1. α-cristobalite SiO$_{2}$(101) with surface densities of 2.4 × 10^14 cm⁻² OSiMe3 and 2.4 × 10^14 cm⁻² OH, etch step (*O)Si(CH3)3 + HF(g) → *OH + SiF(CH3)3(g) (HF breaking the last Si-O back bond), 1.63 nm² cell: r2SCAN+rVV10 Si-F separation at the saddle point (bond formed in the reaction) 2.01 angstrom, O-H separation at the saddle point (bond formed in the reaction) 0.99 angstrom, F-H separation at the saddle point (bond broken in the reaction) 1.64 angstrom, Si-O separation at the saddle point (bond broken in the reaction) 1.92 angstrom, lower bound on the imaginary frequency of the first-order saddle point 199 1/cm
2. mono-F-terminated Si(111), one F per top-layer Si, etch step (*Si)3Si• + NF3(g) → (*Si)3SiF + NF2(g) (the dangling bond taking F from NF3), 1.15 nm² cell: r2SCAN+rVV10 Si-F separation at the saddle point (bond formed in the reaction) 2.46 angstrom, F-N separation at the saddle point (bond broken in the reaction) 1.56 angstrom, lower bound on the imaginary frequency of the first-order saddle point 399 1/cm
3. F-terminated Si$_{0.5}$Ge$_{0.5}$(100)-(2×1) with one F per dimer atom, etch step (*GeF)(*Si)2SiF + HF(g) → (*Si)2SiF2 + *GeHF (HF breaking the Si-Ge dimer bond), at the Si that starts bonded to F at 1.60, Si at 2.35, Si at 2.36 and Ge at 2.47 Å, whose 2.47 Å bond breaks, 1.22 nm² cell: r2SCAN+rVV10 (remark: one random arrangement of the alloy) Si-F distance at the transition state (a bond that the reaction forms) 1.91 Å, Ge-H distance at the transition state (a bond that the reaction forms) 2.16 Å, scissile F–H bond length in the transition structure 1.00 angstrom, scissile Si–Ge bond length in the transition structure 3.06 angstrom, lower limit on the imaginary-mode frequency ν$_{i}$ at the saddle point 319 1/cm
4. amorphous Si$_{3}$N$_{4}$ substrate covered with NH$_{2}$ at 4.3 per nm² and NH at 4.3 per nm², etch step (*N)3Si(NH2) + HF(g) + HF(g) → (*N)3SiF + HF(g) + NH3(g) (HF replacing NH2, with a second HF as the proton's relay), at the Si that starts bonded to N at 1.72, N at 1.75, N at 1.77 and N at 1.77 Å, whose 1.72 Å bond breaks, 1.16 nm² cell: r2SCAN+rVV10 (remark: one patch of a glass that a learned potential made; one site of one small amorphous model; the saddle covers only a later part of the step; the surface is metastable, as it has a lower form) Si-F distance at the transition state (a bond that the reaction forms) 1.72 Å, F-H distance at the transition state (a bond that the reaction forms) 0.95 Å, N-H distance at the transition state (a bond that the reaction forms) 1.01 Å, F-H distance at the transition state (a bond that the reaction breaks, shorter of two) 1.55 Å, F-H distance at the transition state (a bond that the reaction breaks, longer of two) 4.31 Å, scissile Si–N bond length in the transition structure 2.47 angstrom